{"formula": "HfO2", "sg": "Pca21", "case": "Y on Hf's site next to Zr on Hf's site, charge 0, spin 1/2, about C1 symmetry, nucleus: Hf with 7 O at 2.02 to 2.22 Å, 2.2 Å from the atom with the most spin", "xc": "r²SCAN on HSE06 geometries", "remark": "the electron may be partly the host's own", "spin-up minus spin-down electron count in the atom's Voronoi cell [electrons]": -0.016}
{"formula": "4H-silicon carbide", "case": "complex formed by Be substituting for Si and vanadium substituting for Si, 4H polytype, charge 0, spin 1/2, on the hexagonal site of Si and the quasi-cubic site of Si, about C1 symmetry, nucleus: Si with 4 C at 1.86 to 1.90 Å, 1.86 Å from the atom with the most spin, the 3rd highest in isotropic coupling's size of 3 such", "xc": "r²SCAN on HSE06 geometries", "spin-up minus spin-down electron count in the atom's Voronoi cell [electrons]": 0.001}